Calculated properties

atomic I adsorbed on Si-terminated IrSi(011) (axes b < a < c) precovered with 8.3 I per nm² (lateral cell area: 1.57 nm²) was studied in rev-vdW-DF2 (remark: the layer rearranges into a higher form than its reference, and a lower one may exist), where its shortest interfacial I–Si bond, adsorbate I to surface Si equals 2.69 Å.